Simulation summary

tetragonal BaCrSb2 (barium chromium antimonide) [I4/mmm], uniaxially strained by -2.25% along [001], zero transverse strain | GGA-PBEsol | total magnetic moment per atom: 0.00 μ_B/atom
tetragonal ordered Sn0.25Si0.75O2 [P-4m2] | r²SCAN | calculated Eg (direct): 4.337 eV
tetragonal CoNiP2 (cobalt nickel phosphide) [P4/mmm] | AM05 | heat of formation: -0.20 eV per atom
hexagonal Al2NP [P-6m2] | SCAN | average electron effective mass: 0.15 mₑ